Simulation summary

At the DFT (r2SCAN) level, Rb<sub>2</sub>H<sub>4</sub>SeSI<sub>2</sub> (space group Pmm2, #25) shows an enthalpy of formation of -0.77 eV/atom.
According to DFT (r2SCAN), Ca3Pd2 (space group Immm) has an enthalpy of formation of -0.57 eV/atom.
At the DFT-PBEsol level, Ba4AsBr2Cl3 (space group Imm2) shows an enthalpy of formation of -2.18 eV/atom.
According to vdW-DF3-opt2, Zr<sub>4</sub>InGeN<sub>2</sub> (space group P-6m2, #187) has an enthalpy of formation of -1.27 eV/atom.
According to DFT (r2SCAN), RbNbS<sub>2</sub> (space group P-6m2, #187) has an enthalpy of formation of -1.34 eV/atom.
According to r2SCAN+SOC, Zr<sub>2</sub>Ir<sub>3</sub>In<sub>2</sub> (space group R-3m, #166) has an enthalpy of formation of -0.72 eV/atom.
According to r2SCAN+rVV10, TaMo<sub>2</sub>Mn (space group Immm, #71) has an enthalpy of formation of 0.05 eV/atom.
According to DFT-PBEsol, CsNa<sub>2</sub>BN<sub>2</sub> (space group I4/mmm, #139) has an enthalpy of formation of -0.55 eV/atom.
At the DFT (r2SCAN) level, KIn<sub>3</sub>F<sub>4</sub> (space group Pm, #6) shows an enthalpy of formation of -2.12 eV/atom.
At the r2SCAN+D3(BJ)-ATM level, TiMoGe2 (space group Imm2) shows an enthalpy of formation of -0.16 eV/atom.
According to PET-OMat-S (machine-learned potential), Sc<sub>4</sub>ZrRh (space group P4/mmm, #123) has an enthalpy of formation of -0.30 eV/atom.
At the optB86b-vdW level, SnHgSeTe (space group Pmc2<sub>1</sub>, #26) shows an enthalpy of formation of -0.19 eV/atom.
At the DFT (LDA) level, Ga<sub>4</sub>Al<sub>3</sub>N<sub>3</sub>Sb<sub>4</sub> (space group R3m, #160) (remark: doubtful: it includes the strain energy of another functional's geometry) shows an enthalpy of formation of -0.01 eV/atom.
According to DFT (r2SCAN), CsRbLi<sub>4</sub>Br<sub>6</sub> (space group C2/m, #12) has an enthalpy of formation of -1.92 eV/atom.
According to LAK, Mn2FeNi (space group Pmm2) (remark: doubtful: a missing or small moment may come from starting with too little spin, or none) has an enthalpy of formation of 0.94 eV/atom.
At the hybrid DFT (HSE06) level, Ta2TiNi6Al3 (space group Immm) shows an enthalpy of formation of -0.53 eV/atom.
At the DFT-PBEsol level, Sn<sub>6</sub>SiGe<sub>5</sub> (space group Cm, #8) (remark: doubtful: it relaxed to a cell whose proportions differ from the given one's by over 8%) shows an enthalpy of formation of 0.04 eV/atom.
At the optB86b-vdW level, W<sub>2</sub>Mo<sub>2</sub>GeSi<sub>7</sub> (space group P4mm, #99) shows an enthalpy of formation of -0.34 eV/atom.
According to DFT (r2SCAN), Pt3Ag2 (space group P-3m1) has an enthalpy of formation of -0.03 eV/atom.
According to PET-OMat-S (machine-learned potential), BaLaAgS<sub>3</sub> (space group Cmcm, #63) has an enthalpy of formation of -1.69 eV/atom.
At the hybrid DFT (HSE06) level, InGa<sub>2</sub>PSb<sub>2</sub> (space group P3m1, #156) (remark: doubtful: it includes the strain energy of another functional's geometry) shows an enthalpy of formation of -0.20 eV/atom.
At the vdW-DF-C09 level, HfIr<sub>2</sub> (space group Cmmm, #65) (remark: doubtful: it includes the strain energy of another functional's geometry) shows an enthalpy of formation of -0.88 eV/atom.
According to MACE-MPA-0 (machine-learned potential), Mn<sub>2</sub>Co<sub>3</sub>RuSn<sub>2</sub> (space group Fmmm, #69) has an enthalpy of formation of -0.02 eV/atom.
At the SOGGA level, Li<sub>6</sub>PO<sub>5</sub>Br (space group F-43m, #216) shows an enthalpy of formation of -2.18 eV/atom.